{"compound": "FePt2", "space_group": "I4/mmm", "method": "HSE06", "near-Fermi-level density of states (DOS, window half-width ≈ 0.2 eV) [states/eV per atom]": 0.403, "degree of spin polarisation around EF [%]": -35.97, "maximum spin magnetic moment on a single atom [μ_B]": 3.533}
{"compound": "CrCo2Ga", "space_group": "P4/mmm, No. 123", "method": "BEEF-vdW", "near-Fermi-level density of states (DOS, window half-width ≈ 0.4 eV) [states/eV per atom]": 0.888}
{"compound": "MgHgI2", "space_group": "R-3m, No. 166", "system": "(11-20) surface plane, 6.1 Å slab", "method": "HSE06", "calculated VBM–CBM gap [eV]": 3.9}
{"compound": "Pt9InSn2", "space_group": "P4/mmm, No. 123", "system": "neutral Pt on the Sn site, supercell size: 24 atoms, reference: pure elements", "method": "r2SCAN", "defect formation enthalpy ΔHf [eV]": 2.2}
{"compound": "orthorhombic CaMoO3", "method": "r2SCAN", "near-Fermi-level density of states (DOS, window half-width ≈ 0.4 eV) [states/eV per atom]": 0.502}
{"compound": "CoGe", "space_group": "Pnma, No. 62", "system": "(100) surface plane, 13.4 Å slab", "method": "HSE06", "work function φ [eV]": 4.7}
{"compound": "Rb4K2Fe2O5", "space_group": "Cm, No. 8", "system": "In substituting for Fe (site 1 of 2), on 1 of 4 sublattice sites", "method": "HSE06", "calculated maximum gap around the Fermi energy [eV]": 0.949, "calculated electronic gap between occupied and empty levels [eV]": 0.949, "total spin moment ms of the cell [μ_B]": 3, "maximum spin magnetic moment on a single atom [μ_B]": 3.405}
{"compound": "VRh2Pt", "space_group": "Ama2", "system": "(100) surface, 6.5 Å film", "method": "HISS", "work function φ [eV]": 5.1}
{"compound": "ZrTiV2N4", "space_group": "R-3m, No. 166", "method": "SevenNet-0 (machine-learned potential)", "single-crystal elastic constant C44 [GPa]": 79.49, "Poisson's ratio (Hill)": 0.376}
{"compound": "ZrNbMn2", "space_group": "P4/mmm", "method": "OFR2", "near-Fermi-level density of states (DOS, window half-width ≈ 0.2 eV) [states/eV per atom]": 0.740, "Fermi velocity averaged over the Fermi surface [10⁵ m/s]": 4.006, "degree of spin polarisation around EF [%]": -32.90, "maximum spin magnetic moment on a single atom [μ_B]": 0.319}
{"compound": "SrPdNiAl5", "space_group": "Imm2, No. 44", "method": "optPBE-vdW", "remark": "doubtful: it includes the strain energy of another functional's geometry", "ΔHf [eV/atom]": -0.6}
{"compound": "IrCoGe2", "space_group": "P4/mmm", "system": "(110) surface, 8.2 Å film", "method": "vdW-DF2", "net magnetic moment μ [μ_B/atom]": 0.0}
{"compound": "BaMgAu", "space_group": "P31m", "system": "neutral Mg interstitial, 27-atom cell", "method": "r2SCAN+SOC", "near-Fermi-level density of states (DOS, window half-width ≈ 0.4 eV) [states/eV per atom]": 0.587}
{"compound": "Sn2GeSi3N8", "space_group": "R3m", "system": "Bi substituting for Sn (4-fold site), 1 in 4", "method": "HSE06", "remark": "doubtful: it includes the strain energy of another functional's geometry", "energy of substitution [eV]": 3.5}
{"compound": "Zr2WVC4", "system": "(11-20) film, about 8 Å thick", "method": "HSE12s", "work function φ [eV]": 3.6}
{"compound": "Bi3SbTe2", "space_group": "C2/c, No. 15", "method": "SevenNet-0 (machine-learned potential)", "remark": "doubtful: it relaxed to a cell whose proportions differ from the given one's by over 8%", "compression modulus [GPa]": 43}
{"compound": "Ti4CrCN4", "space_group": "C2/m", "system": "neutral Ti vacancy (next to 1 C and 5 N), 30-atom cell", "method": "PBEsol+DMFT", "remark": "not the ground state", "largest local d moment surviving at long times in the paramagnet [μ_B]": 2.240, "maximum instantaneous local moment of a d shell [μ_B]": 2.647}
{"compound": "PtSSe", "space_group": "C2/m, No. 12", "system": "2D slab, thickness of 2 layers", "method": "HSE12", "calculated lowest direct bandgap [eV]": 2.088}
{"compound": "CuIn4AlO8", "space_group": "F-43m, No. 216", "system": "neutral H at an interstitial site, 28 atoms per supercell", "method": "r2SCAN", "near-Fermi-level density of states (DOS, window half-width ≈ 0.4 eV) [states/eV per atom]": 0.201, "total spin moment ms of the cell [μ_B]": 0.000, "maximum spin magnetic moment on a single atom [μ_B]": 0.000}
{"compound": "Rb2SrCaAs2", "space_group": "P-4m2, No. 115", "system": "neutral Ca vacancy, supercell size: 24 atoms, reference: pure elements", "method": "r2SCAN+rVV10", "defect formation enthalpy ΔHf [eV]": 4.0}
{"compound": "Ru3CoAl4", "space_group": "I4/mmm, No. 139", "system": "(100) surface plane, 6.2 Å slab", "method": "HSE06", "near-Fermi-level density of states (DOS, window half-width ≈ 0.2 eV) [states/eV per atom]": 0.249, "degree of spin polarisation around EF [%]": 5.29, "maximum spin magnetic moment on a single atom [μ_B]": 1.946}
{"compound": "Li3Ba2NbN4", "space_group": "C2/c, No. 15", "system": "(001) surface plane, 14.3 Å slab", "method": "HSE06", "conduction band minimum below the vacuum level [eV]": 1.1}
{"compound": "B2 VRu", "space_group": "Pm-3m, No. 221", "system": "Si substituting for vanadium, on 1 of 16 sublattice sites", "method": "r2SCAN", "energy of substitution [eV]": -1.7}
{"compound": "MgZn2S2Te", "space_group": "P3m1, No. 156", "system": "neutral Mg vacancy, supercell size: 54 atoms, reference: pure elements", "method": "r2SCAN", "defect formation enthalpy ΔHf [eV]": 4.5}
{"compound": "HfPd2In", "space_group": "P4/mmm, No. 123", "system": "neutral Hf vacancy, 32 atoms per supercell", "method": "BEEF-vdW", "near-Fermi-level density of states (DOS, window half-width ≈ 0.4 eV) [states/eV per atom]": 0.544}
{"compound": "In3Ga4PAs6", "space_group": "Cm, No. 8", "system": "Zn substituting for Ga (site 3 of 4), on 1 of 12 sublattice sites", "method": "PET-MAD-S 1.6 (machine-learned potential)", "energy of substitution [eV]": 0.5}
{"compound": "Hf4ZrC5", "space_group": "I4/mmm, No. 139", "system": "(110) surface plane, 4.6 Å slab", "method": "r2SCAN", "γ_surf [J/m^2]": 1.9}
{"compound": "YHf4Ru5", "space_group": "P4/mmm, No. 123", "method": "r2SCAN+SOC", "remark": "doubtful: it includes the strain energy of another functional's geometry", "ΔHf [eV/atom]": -0.8}
{"compound": "NbRh", "space_group": "P2/m, No. 10", "system": "Pt substituting for Rh (site 2 of 2), on 1 of 12 sublattice sites", "method": "mBEEF", "near-Fermi-level density of states (DOS, window half-width ≈ 0.4 eV) [states/eV per atom]": 0.909}
{"compound": "LaAuSn", "space_group": "F-43m, No. 216", "system": "(110) surface plane, 7.3 Å slab", "method": "r2SCAN", "γ_surf [J/m^2]": 1.1}
{"compound": "Ta3WS6Se2", "space_group": "Imm2, No. 44", "system": "neutral Se on the S site (next to 2 Ta and 1 W), supercell size: 24 atoms, reference: pure elements", "method": "rVV10", "defect formation enthalpy ΔHf [eV]": 0.6}
{"compound": "PtPd2Cu", "space_group": "Cmcm, No. 63", "system": "(010) surface plane, 7.7 Å slab", "method": "r2SCAN", "remark": "doubtful", "near-Fermi-level density of states (DOS, window half-width ≈ 0.2 eV) [states/eV per atom]": 1.335}